Sn_Zn with added H near the a-Al2O3/a-InGaZn4O7 interface, 6.8 Å into the amorphous InGaZn4O7 from interface 1 by hybrid DFT (HSE06) (remark: one site in one model; shallow levels aren't counted) -> equilibrium charge state for EF = E_VBM of a-InGaZn4O7 3 e, stable charge q with the Fermi energy at the amorphous InGaZn4O7 conduction-band edge 1 e
N_O near the a-HfO2/a-InGaZn4O7 interface, 2.7 Å into the amorphous InGaZn4O7 from interface 1 by DFT (r2SCAN) (remark: one site in one model; shallow levels aren't counted; includes a wider rearrangement of the stack) -> equilibrium charge state for EF = E_VBM of a-InGaZn4O7 3 e, stable charge q with the Fermi energy at the amorphous InGaZn4O7 conduction-band edge -1 e